With r2SCAN meta-GGA, we obtain for an atomically thin sheet of W₂Se₃S (remark: doubtful) an E_vac − E_CBM of 3.61 eV. Calculations on hexagonal thallium gallium disulfide (P-6m2, no. 187) with PET-OMat-S+D3(BJ) (machine-learned potential) yield a cell volume per atom of 24.5 Å³ per atom. With PET-OMat-S (machine-learned potential), we obtain for ilmenite-type manganese metastannate ((0001) biaxial strain, ε_∥ = +3%, ε_⊥ = 0) an E(ε) − E(0) of 24.55 meV per atom and a mean biaxial stress (tension positive) of 9.770 GPa. Calculations on SbBN2 (P3m1) with rev-vdW-DF2 yield a density of states within about 0.4 eV of the Fermi energy of 0.201 states/eV per atom. Calculations on an atomically thin sheet of TiZrNTe₂ (+1.5% equibiaxial in-plane strain) with GGA-PBEsol (remark: doubtful) yield a work function of 4.60 eV. With GGA-PBEsol, we obtain for orthorhombic HfZr₂GeO₈ (C222, no. 21) a density of 5.901 g cm⁻³, a mean NN distance of 1.977 angstrom, a unit cell dimension a of 5.514 angstrom, a lattice constant b of 10.38 angstrom, a c-axis lattice parameter of 5.524 angstrom and a mean bond length between the Ge site and its 6 nearest neighbours of 1.931 angstrom. With r2SCAN meta-GGA, we obtain for cubic YHg (Pm-3m, no. 221) a density of states within about 0.2 eV of the Fermi energy of 0.754 states/eV per atom and an average v_F of 4.853 10⁵ m/s. Calculations on AlB2-type ThAl₂ (uniaxial [0001] strain of +2.4%, laterally clamped) with r2SCAN meta-GGA yield a mean NN distance of 2.803 angstrom, a minimum first-shell coordination distance d_min of Al of 2.542 angstrom and a longest Al–neighbour distance in the first coordination sphere of 2.542 angstrom. Calculations on cubic KRhIn (F-43m, no. 216) with SevenNet-0 (machine-learned potential) (remark: without LO-TO splitting) yield an ω_max(Γ) of 160 cm⁻¹. Calculations on monoclinic WMoTe₄ (Pm, no. 6) ((001) biaxial strain, ε = +2%) with GGA-PBE yield a computed E_g of 0.00 eV. Calculations on monoclinic Hf₄Se₅Te₃ (Cm, no. 8) (Cm configuration, 46% heteroatomic pairs) with r2SCAN meta-GGA (remark: doubtful: it includes the strain energy of another functional's geometry) yield a relative energy vs. the Cm ordering with 33% heteroatomic pairs of -7.314 meV per atom. Calculations on monoclinic Pd₂Au₃Cu₂Si₃ (P2/m, no. 10) with PET-OMat-S (machine-learned potential) yield a G_H of 35.05 GPa and an E_Hill of 96.36 GPa. Calculations on trigonal Ga₃AlAs₃Sb (P3m1, no. 156) ((10-10) biaxial strain, ε = +2.4%) with GGA-PBEsol yield a cell volume per atom of 25.1 Å³ per atom. With MACE-MPA-0 (machine-learned potential), we obtain for rhombohedral Mn₃SnN (R-3m, no. 166) ((0001) biaxial strain, ε = +2.4%) a cell volume per atom of 12.9 Å³ per atom. Calculations on Pt2GeSi (Pmc21) (-1.5% biaxial strain in the (001) plane) with PW91 yield a density of states within about 0.2 eV of the Fermi energy of 0.239 states/eV per atom. With GGA-PBE, we obtain for Sr2HfTiO6 (P4/mmm) (-1.5% biaxial strain in the (001) plane) an E(ε) − E(0) of 7.516 meV per atom and a mean biaxial stress (tension positive) of -6.016 GPa.